Simulation summary

According to PBEsol + Kubo-Greenwood, oxygen atoms inserted at random interstitial positions in zirconium disilicide (ZrSi2) (space group No. 63) (mean over directions with stationary atoms, 11.8 defects for every 100 sites of the host lattice) (remark: not checked against measurements) has a ρ_0 of 162 μΩ cm and a concentration-normalised residual resistivity of the defects of 14 μΩ cm per % of sites. At the LDA + Kubo-Greenwood on PBEsol geometries level, random vacancies on the Al sublattice of AlRe2 (space group No. 139) (mean over directions with stationary atoms, defect-to-lattice-site ratio 6.2:100, or 19% of the aluminum positions) (remark: not checked against measurements; a cell changed shape, which a film might not allow) shows a ρ_0 of 50.5 μΩ cm and a concentration-normalised residual resistivity of the defects of 8.2 μΩ cm per % of sites.